DFT results

PBEsol gives YIn(AsO4)2 (space group I-4m2) (compare: mixture) a volume in PBEsol of 12.64 Å³ per atom and a formation energy in PBEsol of -1.930 eV per atom.